Simulation summary

Q: What does HISS give for indium interstitial close to the amorphous HfO2/amorphous InGaZn4O7 interface (4.4 Å into the amorphous InGaZn4O7 from interface 1, bonded to 5 O at charge +3, Fermi level at the VBM of amorphous InGaZn4O7, against tetragonal In) (remark: one site in one model; includes a wider rearrangement of the stack; the defect moves or rebonds away from this site; not converged with the cell's size; a hybrid's energy for a metal is a doubtful reference; not checked against measurements)?
A: The formation energy, charge state +3 is -7.85 eV.

Q: What does RPBE ΔSCF on r2SCAN+rVV10 geometries give for an I atom (bonded to Si, and to Al of the surface; one of 2 alike) of intact adsorbed SiH2I2 on pristine Al(111) (0.91 nm⁻² coverage) (remark: not checked against measurements)?
A: The I 3d5/2 binding energy shift relative to I bonded to Si in gas-phase SiH2I2 (work function of the adsorbate-free surface added) is -3.14 eV.